Calculated properties

At the SevenNet-0 (machine-learned potential) level, Sn4C3Ge in P3m1 (remark: doubtful: it includes the strain energy of another functional's geometry) shows an E_form of 0.7 eV/atom.
At the optB88-vdW level, CoFeMn₂ in P4/mmm shows an E_form of 0.0 eV/atom.
At the MACE-MPA-0 (machine-learned potential) level, WMoCSi in P3m1 shows an E_form of -0.1 eV/atom.
At the DFT-PBE level, ordered Si₀.₂₅Ge₀.₇₅O₂ in Pmm2 shows an E_form of -1.8 eV/atom.
At the vdW-DF-cx level, ordered Sc₀.₅Ga₀.₅N in R3̄m (remark: doubtful: it includes the strain energy of another functional's geometry) shows an E_form of -1.4 eV/atom.
According to DFT-r2SCAN, Sr2FeNbO6 in P4/mmm has an E_form of -2.9 eV/atom.
At the LAK level, ilmenite CdO₃Sn in R3̄ (remark: doubtful: it includes the strain energy of another functional's geometry) shows an E_form of -1.8 eV/atom.
At the vdW-DF level, VMoGeSi3 in Amm2 shows an E_form of -0.1 eV/atom.
At the DFT-PBE level, HgNi₅Tb in R3̄m shows an E_form of -0.2 eV/atom.
At the BLYP level, ordered PdPtGe₀.₅Si₀.₅ in P6̄m2 (remark: doubtful: it includes the strain energy of another functional's geometry) shows an E_form of -0.1 eV/atom.
According to PBE+D3(BJ), ReSTe in P6̄m2 has an E_form of -0.1 eV/atom.
According to MACE-MPA-0 (machine-learned potential), a freestanding sheet of ordered NbSe₁.₅S₀.₅ has an E_form of -0.9 eV/atom.